DFT results

Formula; Space group; System; experiment; Method; Remark; Result
SiGe; P3m1; -; -; DFT (PBEsol); -; frequency of the lowest Γ-point optical mode (negative values denote imaginary frequencies) 68.08 cm^-1
MgCdSe2; P3m1, No. 156; -; -; DFT (PBEsol); -; frequency of the lowest Γ-point optical mode (negative values denote imaginary frequencies) 40.77 cm^-1
4H-ZnS; P6_3mc, No. 186; -; "a = 3.81, c = 12.45 Å (4H); ZnS (phase not stated): density 4.04 g/cm³"; DFT-LDA; -; "lattice constant a 3.748 Å; lattice constant c 12.28 Å; density ρ 4.335 g cm⁻³; mean NN distance 2.296 Å"
NbTi3O8; Immm; -; -; DFT (PBEsol); -; "lattice constant a 5.929 Å; cell parameter along the b axis 6.559 Å; lattice constant c 6.607 Å; density ρ 4.712 g cm⁻³; mean NN distance 1.964 Å; shortest center-to-vertex distance in the Ti coordination polyhedron 1.945 Å"
wurtzite GaP; P63mc; -; GaP (F-43m): shear modulus 56.5 GPa, Young's modulus 140 GPa; DFT (PBE); -; "polycrystalline shear modulus in the Voigt-Reuss-Hill approximation 50.76 GPa; Young's modulus E in the Hill approximation 124.7 GPa; elastic constant C11 150.5 GPa; elastic constant C12 46.50 GPa; elastic constant C13 29.75 GPa"
GeTiO4; P2_1, No. 4; -; -; DFT (PBE); doubtful: it includes the strain energy of another functional's geometry; E_f -2.23 eV per atom
Y2GeSiO7; Cm, No. 8; -; -; PBEsol0; -; calculated min. direct gap 6.751 eV
PdNi6Cu2Sn3; P-3m1, No. 164; -1.5% isotropic strain within the (0001) plane; -; DFT (PBEsol); -; "electronic DOS in a window of about ±0.4 eV centered on the Fermi energy 0.548 states/eV per atom; E(ε) − E(0) 6.500 meV/atom; average in-plane stress (tensile positive) -5.436 GPa"